Computed values

When Nb on Hf's site in monoclinic HfO2 (P21/c) (net spin 0 μB at charge +1 and 1 μB at charge 0) is calculated with r2SCAN + one-dimensional multiphonon theory with HSE06 coupling (remark: from an extrapolated curve; other routes probably dominate; such values missed their lab check badly, and real capture can be far faster), the σn (direct multiphonon, 300 K, q = +1) is 1.9e-14 cm².